Relaxed structures from a DFT study of interstitial N at the threading edge (a-type) dislocation in AlN (P63mc)

They can include metastable forms and reference structures, such as a clean host or a free molecule. Learned potentials proposed many of the starting structures, and made any amorphous part.

The defect in the perfect supercell (Al336N337, charge +2, net moment 1 μB), relaxed in r2SCAN:
673
Lattice="17.088 -18.8346 0 20.1949 18.8346 0 0 0 9.9566" pbc="T T T"
N 17.012 -16.573 1.55
N 15.515 -14.296 1.881
N 18.685 -14.277 1.883
N 21.753 -14.347 1.892
N 10.872 -11.659 1.882
N 23.31 -11.654 1.883
N 13.963 -11.636 1.877
N 17.091 -11.642 1.884
N 20.223 -11.626 1.878
N 9.319 -8.968 1.881
N 12.42 -8.959 1.88
N 15.532 -8.959 1.88
N 18.646 -8.957 1.88
N 21.759 -8.954 1.879
N 24.86 -8.965 1.88
N 7.766 -6.279 1.884
N 10.871 -6.274 1.881
N 13.979 -6.272 1.88
N 17.088 -6.272 1.879
N 20.198 -6.271 1.879
N 23.307 -6.271 1.879
N 26.411 -6.277 1.88
N 29.515 -6.283 1.881
N 6.212 -3.59 1.889
N 9.318 -3.585 1.884
N 12.426 -3.584 1.881
N 15.534 -3.584 1.879
N 18.642 -3.584 1.878
N 21.75 -3.584 1.878
N 24.857 -3.585 1.879
N 27.962 -3.588 1.881
N 31.067 -3.595 1.885
N 35.69 -0.991 1.891
N 1.568 -0.949 1.902
N 4.659 -0.898 1.902
N 7.766 -0.895 1.889
N 10.873 -0.895 1.883
N 13.98 -0.895 1.879
N 17.088 -0.895 1.878
N 20.195 -0.895 1.878
N 23.303 -0.895 1.878
N 26.409 -0.896 1.88
N 29.513 -0.898 1.884
N 32.617 -0.906 1.894
N 3.1 1.788 1.915
N 6.224 1.802 1.889
N 9.323 1.796 1.884
N 12.428 1.794 1.881
N 15.535 1.793 1.879
N 18.642 1.793 1.878
N 21.749 1.793 1.878
N 24.855 1.794 1.879
N 27.959 1.795 1.881
N 31.056 1.798 1.883
N 34.175 1.774 1.904
N 7.771 4.488 1.885
N 10.875 4.484 1.881
N 13.981 4.482 1.879
N 17.088 4.482 1.879
N 20.196 4.482 1.879
N 23.303 4.482 1.879
N 26.41 4.484 1.88
N 29.517 4.485 1.883
N 32.628 4.481 1.887
N 9.324 7.176 1.881
N 12.428 7.172 1.88
N 15.535 7.17 1.88
N 18.642 7.169 1.88
N 21.749 7.17 1.88
N 24.856 7.171 1.881
N 27.962 7.174 1.881
N 10.875 9.864 1.88
N 13.98 9.857 1.88
N 17.088 9.855 1.881
N 20.196 9.856 1.883
N 23.303 9.858 1.883
N 26.41 9.861 1.882
N 15.529 12.537 1.883
N 18.641 12.538 1.886
N 21.749 12.541 1.887
N 24.858 12.545 1.885
N 17.074 15.2 1.885
N 20.195 15.221 1.896
N 23.306 15.217 1.889
N 17.083 -17.57 2.216
Al 13.969 -15.243 2.484
Al 20.218 -15.23 2.491
Al 12.416 -12.547 2.473
Al 15.508 -12.471 2.474
Al 18.682 -12.465 2.474
Al 21.767 -12.54 2.475
Al 10.87 -9.859 2.471
Al 23.31 -9.854 2.47
Al 26.412 -9.864 2.47
Al 13.97 -9.835 2.471
Al 17.09 -9.831 2.472
Al 20.211 -9.829 2.472
Al 9.322 -7.174 2.471
Al 12.424 -7.162 2.47
Al 15.534 -7.158 2.469
Al 18.644 -7.156 2.469
Al 21.755 -7.158 2.469
Al 24.857 -7.17 2.469
Al 27.959 -7.178 2.47
Al 4.676 -4.51 2.48
Al 7.774 -4.489 2.475
Al 10.876 -4.48 2.471
Al 13.981 -4.476 2.469
Al 17.089 -4.474 2.468
Al 20.196 -4.474 2.468
Al 23.303 -4.477 2.468
Al 26.405 -4.485 2.47
Al 29.506 -4.494 2.472
Al 3.151 -1.86 2.488
Al 34.119 -1.88 2.482
Al 6.231 -1.803 2.483
Al 9.328 -1.794 2.474
Al 12.431 -1.79 2.47
Al 15.536 -1.789 2.468
Al 18.642 -1.788 2.467
Al 21.748 -1.789 2.468
Al 24.852 -1.792 2.469
Al 27.952 -1.798 2.472
Al 31.047 -1.809 2.478
Al 4.713 0.895 2.485
Al 7.786 0.897 2.478
Al 10.882 0.898 2.472
Al 13.984 0.898 2.469
Al 17.089 0.898 2.468
Al 20.194 0.898 2.467
Al 23.299 0.898 2.468
Al 26.401 0.896 2.47
Al 29.495 0.893 2.474
Al 32.565 0.885 2.477
Al 6.232 3.597 2.481
Al 9.33 3.59 2.474
Al 12.432 3.587 2.47
Al 15.536 3.586 2.469
Al 18.642 3.585 2.468
Al 21.747 3.585 2.468
Al 24.852 3.586 2.469
Al 27.955 3.588 2.471
Al 31.056 3.592 2.476
Al 7.778 6.285 2.473
Al 10.879 6.278 2.471
Al 13.982 6.274 2.469
Al 17.088 6.272 2.469
Al 20.195 6.272 2.469
Al 23.301 6.273 2.47
Al 26.406 6.276 2.47
Al 29.509 6.281 2.472
Al 12.426 8.963 2.47
Al 15.532 8.959 2.47
Al 18.64 8.957 2.471
Al 21.749 8.958 2.472
Al 24.856 8.961 2.471
Al 27.962 8.967 2.471
Al 13.972 11.644 2.472
Al 17.082 11.64 2.473
Al 20.195 11.639 2.475
Al 23.306 11.643 2.475
Al 26.414 11.65 2.474
Al 15.513 14.315 2.477
Al 18.634 14.315 2.48
Al 21.752 14.318 2.483
Al 20.188 16.985 2.494
Al 17.11 -14.875 2.567
Al 35.456 0.667 2.614
Al 1.816 0.707 2.657
N 13.982 -15.248 4.376
N 17.096 -15.246 4.386
N 20.202 -15.245 4.384
N 12.431 -12.555 4.372
N 21.75 -12.551 4.374
N 15.537 -12.546 4.367
N 18.645 -12.542 4.369
N 10.876 -9.864 4.37
N 13.981 -9.857 4.37
N 17.089 -9.855 4.37
N 20.198 -9.853 4.37
N 23.303 -9.861 4.37
N 26.408 -9.866 4.37
N 9.322 -7.175 4.371
N 12.427 -7.17 4.37
N 15.534 -7.167 4.369
N 18.642 -7.166 4.368
N 21.75 -7.167 4.368
N 24.855 -7.173 4.369
N 27.96 -7.177 4.37
N 4.664 -4.491 4.378
N 7.768 -4.485 4.374
N 10.874 -4.482 4.371
N 13.981 -4.48 4.369
N 17.088 -4.479 4.367
N 20.195 -4.479 4.367
N 23.302 -4.48 4.368
N 26.408 -4.484 4.369
N 29.512 -4.488 4.372
N 3.11 -1.802 4.385
N 6.214 -1.795 4.381
N 9.32 -1.793 4.374
N 12.427 -1.792 4.37
N 15.534 -1.791 4.368
N 18.641 -1.79 4.367
N 21.749 -1.791 4.367
N 24.855 -1.792 4.368
N 27.961 -1.795 4.371
N 31.066 -1.799 4.376
N 34.17 -1.807 4.38
N 4.664 0.896 4.383
N 7.769 0.896 4.377
N 10.874 0.897 4.372
N 13.981 0.898 4.369
N 17.088 0.898 4.367
N 20.195 0.898 4.367
N 23.302 0.898 4.368
N 26.409 0.896 4.369
N 29.515 0.894 4.373
N 32.621 0.891 4.375
N 35.72 0.878 4.444
N 6.216 3.588 4.38
N 9.321 3.587 4.373
N 12.427 3.587 4.37
N 15.534 3.587 4.368
N 18.642 3.587 4.367
N 21.75 3.587 4.368
N 24.857 3.587 4.369
N 27.964 3.586 4.371
N 31.071 3.585 4.375
N 7.768 6.279 4.373
N 10.873 6.277 4.37
N 13.98 6.276 4.369
N 17.088 6.275 4.369
N 20.196 6.276 4.369
N 23.304 6.276 4.369
N 26.411 6.276 4.37
N 29.518 6.277 4.371
N 12.425 8.965 4.37
N 15.533 8.964 4.37
N 18.641 8.964 4.371
N 21.75 8.965 4.371
N 24.858 8.966 4.371
N 27.965 8.967 4.371
N 13.977 11.653 4.371
N 17.085 11.652 4.373
N 20.195 11.653 4.375
N 23.305 11.654 4.375
N 26.412 11.656 4.373
N 15.528 14.34 4.375
N 18.638 14.341 4.38
N 21.751 14.342 4.382
N 20.197 17.029 4.391
N 1.58 0.879 4.483
Al 17.093 -17.044 5.016
Al 15.502 -14.322 4.972
Al 18.684 -14.317 4.977
Al 21.771 -14.334 4.971
Al 10.867 -11.652 4.961
Al 13.969 -11.639 4.964
Al 17.091 -11.634 4.964
Al 20.212 -11.634 4.965
Al 23.314 -11.648 4.963
Al 9.319 -8.967 4.96
Al 12.422 -8.957 4.96
Al 15.533 -8.951 4.96
Al 21.758 -8.953 4.96
Al 24.86 -8.963 4.959
Al 18.646 -8.95 4.96
Al 7.769 -6.281 4.963
Al 10.873 -6.273 4.96
Al 13.98 -6.268 4.959
Al 17.089 -6.266 4.958
Al 20.198 -6.266 4.958
Al 23.305 -6.27 4.958
Al 26.409 -6.277 4.959
Al 29.512 -6.285 4.961
Al 6.221 -3.595 4.969
Al 9.324 -3.587 4.963
Al 12.429 -3.583 4.96
Al 15.535 -3.581 4.958
Al 18.642 -3.58 4.957
Al 21.749 -3.581 4.957
Al 24.854 -3.585 4.958
Al 27.957 -3.591 4.96
Al 31.059 -3.6 4.965
Al 1.56 -0.958 5.02
Al 35.724 -0.963 5.006
Al 4.674 -0.905 4.979
Al 7.776 -0.898 4.968
Al 10.879 -0.895 4.962
Al 13.983 -0.894 4.958
Al 17.089 -0.893 4.957
Al 20.195 -0.894 4.957
Al 23.3 -0.895 4.957
Al 26.404 -0.897 4.959
Al 29.505 -0.902 4.964
Al 32.606 -0.91 4.972
Al 3.159 1.816 5.013
Al 6.234 1.798 4.974
Al 9.331 1.796 4.964
Al 12.432 1.795 4.96
Al 15.536 1.794 4.957
Al 18.642 1.794 4.957
Al 21.747 1.794 4.957
Al 24.851 1.793 4.958
Al 27.953 1.793 4.961
Al 31.05 1.794 4.968
Al 34.131 1.812 4.992
Al 7.78 4.49 4.965
Al 10.88 4.485 4.961
Al 13.984 4.482 4.958
Al 17.089 4.481 4.958
Al 20.195 4.481 4.957
Al 23.3 4.482 4.958
Al 26.405 4.483 4.959
Al 29.507 4.487 4.962
Al 32.606 4.496 4.966
Al 9.327 7.178 4.961
Al 12.43 7.172 4.959
Al 15.535 7.169 4.959
Al 18.641 7.167 4.959
Al 21.748 7.168 4.959
Al 24.854 7.17 4.96
Al 27.959 7.175 4.96
Al 10.875 9.864 4.959
Al 13.979 9.857 4.96
Al 17.086 9.853 4.961
Al 20.195 9.852 4.962
Al 23.303 9.855 4.962
Al 26.409 9.86 4.961
Al 15.528 12.538 4.964
Al 18.638 12.535 4.966
Al 21.75 12.536 4.968
Al 24.86 12.543 4.966
Al 17.076 15.216 4.973
Al 20.194 15.212 4.976
Al 23.31 15.221 4.976
N 15.516 -14.328 6.853
N 18.665 -14.325 6.856
N 21.753 -14.344 6.871
N 10.874 -11.658 6.86
N 17.089 -11.65 6.861
N 23.306 -11.654 6.862
N 13.976 -11.649 6.86
N 20.204 -11.645 6.862
N 9.32 -8.968 6.86
N 12.424 -8.963 6.859
N 15.534 -8.962 6.859
N 18.644 -8.961 6.859
N 21.754 -8.96 6.858
N 24.858 -8.966 6.859
N 7.766 -6.278 6.862
N 10.872 -6.275 6.859
N 13.979 -6.274 6.858
N 17.088 -6.273 6.857
N 20.197 -6.272 6.857
N 23.305 -6.273 6.857
N 26.41 -6.277 6.858
N 29.516 -6.281 6.86
N 6.212 -3.588 6.868
N 9.319 -3.586 6.862
N 12.426 -3.585 6.859
N 15.534 -3.584 6.857
N 18.642 -3.584 6.856
N 21.75 -3.584 6.856
N 24.857 -3.585 6.857
N 27.963 -3.588 6.86
N 31.068 -3.592 6.864
N 1.554 -0.922 6.898
N 4.657 -0.895 6.878
N 7.765 -0.896 6.867
N 10.873 -0.896 6.861
N 13.98 -0.895 6.858
N 17.088 -0.895 6.856
N 20.195 -0.895 6.856
N 23.303 -0.895 6.857
N 26.41 -0.896 6.859
N 29.515 -0.898 6.863
N 32.622 -0.899 6.87
N 35.725 -0.925 6.884
N 3.127 1.805 6.892
N 6.216 1.796 6.873
N 9.321 1.795 6.863
N 12.428 1.794 6.859
N 15.534 1.794 6.857
N 18.642 1.793 6.856
N 21.749 1.794 6.856
N 24.856 1.794 6.857
N 27.962 1.794 6.86
N 31.066 1.793 6.866
N 34.158 1.799 6.874
N 7.769 4.487 6.864
N 10.875 4.484 6.86
N 13.981 4.483 6.858
N 17.088 4.482 6.857
N 20.196 4.482 6.857
N 23.303 4.483 6.857
N 26.41 4.483 6.859
N 29.517 4.484 6.861
N 32.623 4.487 6.866
N 9.323 7.176 6.86
N 12.428 7.173 6.858
N 15.535 7.171 6.858
N 18.642 7.17 6.858
N 21.749 7.171 6.859
N 24.856 7.172 6.859
N 27.963 7.174 6.86
N 10.875 9.865 6.859
N 13.981 9.86 6.859
N 17.088 9.859 6.86
N 20.195 9.859 6.861
N 23.303 9.861 6.861
N 26.409 9.863 6.861
N 15.533 12.547 6.862
N 18.641 12.547 6.865
N 21.749 12.548 6.866
N 24.856 12.551 6.864
N 17.084 15.233 6.869
N 20.194 15.236 6.875
N 23.303 15.239 6.874
N 17.084 -17.031 6.955
Al 17.092 -15.157 7.389
Al 10.871 -9.859 7.449
Al 23.308 -9.855 7.449
Al 26.412 -9.864 7.449
Al 13.976 -9.845 7.448
Al 17.09 -9.841 7.449
Al 20.203 -9.842 7.449
Al 9.321 -7.174 7.45
Al 12.426 -7.165 7.448
Al 15.534 -7.16 7.448
Al 18.644 -7.159 7.447
Al 21.753 -7.162 7.447
Al 24.857 -7.17 7.448
Al 27.96 -7.178 7.448
Al 10.876 -4.481 7.45
Al 13.982 -4.477 7.447
Al 17.089 -4.475 7.446
Al 20.196 -4.475 7.446
Al 23.302 -4.478 7.447
Al 26.406 -4.484 7.448
Al 12.43 -1.791 7.449
Al 15.536 -1.789 7.447
Al 18.642 -1.789 7.446
Al 21.748 -1.79 7.446
Al 24.852 -1.792 7.447
Al 27.954 -1.797 7.45
Al 1.61 0.865 7.43
Al 13.984 0.898 7.448
Al 17.089 0.898 7.446
Al 20.194 0.898 7.446
Al 23.299 0.897 7.446
Al 26.402 0.896 7.448
Al 35.667 0.857 7.423
Al 12.432 3.587 7.449
Al 15.536 3.586 7.447
Al 18.642 3.586 7.446
Al 21.748 3.586 7.447
Al 24.853 3.586 7.448
Al 27.956 3.587 7.45
Al 10.878 6.278 7.449
Al 13.982 6.275 7.448
Al 17.088 6.273 7.447
Al 20.195 6.273 7.448
Al 23.301 6.274 7.448
Al 26.407 6.276 7.449
Al 29.511 6.281 7.45
Al 12.427 8.964 7.448
Al 15.533 8.96 7.449
Al 18.641 8.959 7.449
Al 21.749 8.96 7.45
Al 24.856 8.963 7.45
Al 27.962 8.968 7.449
Al 13.975 11.649 7.45
Al 13.966 -15.235 7.463
Al 20.216 -15.229 7.472
Al 12.419 -12.545 7.452
Al 15.526 -12.519 7.451
Al 18.655 -12.516 7.452
Al 21.761 -12.541 7.454
Al 4.67 -4.499 7.458
Al 7.772 -4.488 7.453
Al 29.508 -4.492 7.451
Al 3.127 -1.819 7.476
Al 6.225 -1.8 7.46
Al 9.327 -1.794 7.453
Al 31.055 -1.805 7.455
Al 34.151 -1.824 7.466
Al 4.687 0.893 7.477
Al 7.781 0.896 7.457
Al 10.881 0.898 7.451
Al 29.502 0.893 7.452
Al 32.595 0.888 7.466
Al 6.228 3.594 7.458
Al 9.329 3.589 7.452
Al 31.058 3.59 7.454
Al 7.776 6.284 7.451
Al 17.084 11.645 7.452
Al 20.194 11.644 7.454
Al 23.305 11.647 7.454
Al 26.412 11.653 7.452
Al 15.522 14.331 7.454
Al 18.636 14.328 7.459
Al 21.752 14.33 7.461
Al 20.193 17.009 7.483
N 17.093 -15.16 9.279
N 10.875 -9.864 9.349
N 13.979 -9.852 9.347
N 23.303 -9.861 9.349
N 26.408 -9.866 9.348
N 17.089 -9.85 9.348
N 20.2 -9.849 9.347
N 9.321 -7.174 9.349
N 12.426 -7.168 9.347
N 15.534 -7.166 9.347
N 18.642 -7.164 9.346
N 21.751 -7.166 9.346
N 24.855 -7.173 9.347
N 27.96 -7.177 9.348
N 10.873 -4.481 9.349
N 13.98 -4.479 9.347
N 17.088 -4.478 9.346
N 20.195 -4.478 9.345
N 23.302 -4.48 9.346
N 26.408 -4.484 9.347
N 29.512 -4.488 9.35
N 12.427 -1.791 9.348
N 15.534 -1.79 9.346
N 18.642 -1.79 9.345
N 21.749 -1.79 9.345
N 24.855 -1.792 9.346
N 27.961 -1.795 9.349
N 1.554 0.895 9.348
N 10.874 0.897 9.35
N 13.981 0.898 9.347
N 17.088 0.898 9.345
N 20.195 0.898 9.345
N 23.302 0.898 9.346
N 26.409 0.896 9.348
N 35.708 0.877 9.334
N 12.427 3.587 9.348
N 15.534 3.587 9.346
N 18.642 3.587 9.346
N 21.75 3.587 9.346
N 24.857 3.587 9.347
N 27.965 3.586 9.349
N 10.873 6.277 9.348
N 13.98 6.276 9.347
N 17.088 6.275 9.347
N 20.196 6.276 9.347
N 23.304 6.276 9.347
N 26.411 6.277 9.348
N 29.518 6.277 9.349
N 12.425 8.965 9.347
N 15.533 8.964 9.348
N 18.642 8.964 9.349
N 21.75 8.965 9.349
N 24.858 8.966 9.349
N 27.964 8.967 9.349
N 13.977 11.652 9.349
Al 17.07 -16.991 9.433
N 13.991 -15.25 9.367
N 20.191 -15.244 9.374
N 12.43 -12.556 9.352
N 21.751 -12.552 9.354
N 15.532 -12.533 9.35
N 18.649 -12.528 9.35
N 4.663 -4.489 9.356
N 7.767 -4.485 9.353
N 3.107 -1.797 9.373
N 6.212 -1.794 9.36
N 9.32 -1.792 9.352
N 31.065 -1.799 9.355
N 34.166 -1.808 9.361
N 4.655 0.899 9.377
N 7.766 0.897 9.356
N 29.514 0.894 9.351
N 32.622 0.893 9.366
N 6.213 3.59 9.357
N 9.32 3.587 9.351
N 31.073 3.587 9.353
N 7.768 6.279 9.351
N 17.086 11.652 9.351
N 20.195 11.653 9.353
N 23.304 11.654 9.353
N 26.411 11.656 9.351
N 15.527 14.339 9.352
N 18.64 14.341 9.358
N 21.749 14.343 9.36
N 20.193 17.034 9.38
Al 15.521 -14.31 9.922
Al 18.663 -14.305 9.926
Al 21.765 -14.337 9.949
Al 10.867 -11.653 9.939
Al 13.967 -11.634 9.933
Al 17.091 -11.629 9.934
Al 20.214 -11.629 9.935
Al 23.314 -11.649 9.94
Al 9.318 -8.967 9.938
Al 12.421 -8.955 9.937
Al 21.759 -8.951 9.937
Al 24.861 -8.963 9.937
Al 15.532 -8.95 9.936
Al 18.647 -8.948 9.936
Al 7.769 -6.281 9.94
Al 10.873 -6.272 9.938
Al 13.979 -6.267 9.936
Al 17.089 -6.265 9.936
Al 20.199 -6.266 9.935
Al 23.306 -6.269 9.936
Al 26.409 -6.277 9.937
Al 29.512 -6.285 9.938
Al 6.219 -3.594 9.945
Al 9.324 -3.587 9.941
Al 12.428 -3.583 9.938
Al 15.535 -3.58 9.936
Al 18.642 -3.58 9.935
Al 21.749 -3.581 9.935
Al 24.854 -3.584 9.936
Al 27.957 -3.591 9.938
Al 31.06 -3.6 9.941
Al 1.556 -0.914 9.946
Al 7.775 -0.897 9.945
Al 10.878 -0.895 9.94
Al 13.983 -0.894 9.936
Al 17.089 -0.893 9.935
Al 20.195 -0.893 9.935
Al 23.3 -0.895 9.935
Al 26.403 -0.897 9.937
Al 29.505 -0.901 9.94
Al 32.607 -0.911 9.946
Al 35.714 -0.931 9.941
Al 6.228 1.799 9.946
Al 9.329 1.796 9.941
Al 12.432 1.795 9.938
Al 15.536 1.794 9.936
Al 18.642 1.794 9.935
Al 21.747 1.794 9.935
Al 24.851 1.794 9.936
Al 27.953 1.794 9.938
Al 31.052 1.795 9.94
Al 34.163 1.79 9.947
Al 7.778 4.49 9.942
Al 10.88 4.485 9.939
Al 13.984 4.482 9.937
Al 17.089 4.481 9.936
Al 20.195 4.481 9.936
Al 23.3 4.482 9.936
Al 26.405 4.484 9.937
Al 29.508 4.487 9.939
Al 32.611 4.492 9.943
Al 9.327 7.178 9.938
Al 12.43 7.172 9.937
Al 15.535 7.168 9.937
Al 18.641 7.167 9.937
Al 21.748 7.168 9.937
Al 24.854 7.17 9.938
Al 27.959 7.175 9.938
Al 10.875 9.864 9.937
Al 13.979 9.856 9.938
Al 17.086 9.853 9.939
Al 20.195 9.852 9.94
Al 23.303 9.855 9.94
Al 26.409 9.86 9.939
Al 15.528 12.538 9.94
Al 18.639 12.535 9.943
Al 21.75 12.537 9.944
Al 24.859 12.544 9.942
Al 17.076 15.216 9.942
Al 23.307 15.225 9.946
Al 4.671 -0.904 9.954
Al 3.111 1.799 9.955
Al 20.193 15.218 9.953
